First-principles data

Q: What does PBEsol on HSE06 geometries give for a complex of W on the Hf site and Si on the Hf site (W_Hf–Si_Hf) in HfZrO4 (HZO) (#7) (polar orthorhombic phase, Hf and Zr in alternate (001) planes, charge -1, spin 3/2, about C1 symmetry, nucleus: Zr with 7 O at 2.06 to 2.30 Å, 3.34 Å from the atom with the most spin) (remark: not checked against measurements)?
A: The C_Q(⁹¹Zr) is 28.1 MHz.

Q: What does HSE give for Mo on the Zr site (Mo_Zr) in m-zirconia (charge +1, spin 1/2, about C1 symmetry, nucleus: Zr with 7 O at 2.05 to 2.27 Å, 3.43 Å from the atom with the most spin) (remark: not checked against measurements)?
A: The C_Q(⁹¹Zr) is -26.8 MHz and the η is 0.46.